First-principles data

Formula & Case & Functional & Remark & Vertical position of Nb above the clean surface's outermost atoms [Å] & Deviation of the niobium atom from the regular lattice position [Å] & Distance from the niobium atom to its nearest silicon neighbor [Å] & Distance from the niobium atom to its nearest nickel neighbor [Å] & Partial charge on Nb from Bader analysis [e] & Maximum host-atom displacement [Å] \\
\hline
Nb_Ni defect 1.6 Å beneath the Ni/Si-terminated (010) surface of NiSi & b < a < c setting & rev-vdW-DF2 & metastable, as a structure with a displaced host atom lies lower & -1.09 & 0.66 & 2.52 & 2.61 & 0.85 & 0.90 \\